Calculated properties

compound; space group; theory; B0 [GPa]; measured
andalusite (Al2SiO5); -; r²SCAN; 159; bulk modulus = 158 GPa (andalusite, single crystal, Reuss average of single-crystal stiffnesses, Brillouin scattering)
ordered AlSb0.75As0.25; I-42m; r2SCAN+rVV10; 62; -
ZnFe8Hf3; R3m; r²SCAN; 142; -
chalcopyrite GaAgSe2; I-42d; r²SCAN; 58; bulk modulus = 59.8 GPa (chalcopyrite)
Ra3Cr2S6; R-3c; r²SCAN; 56; -
V5Li7O12; C2/m; r2SCAN+U; 121; -
Al4Co2Mn; I4/mmm; r²SCAN; 129; -
ordered Cd0.5Zn0.5S; Pmn21; r2SCAN+rVV10; 71; -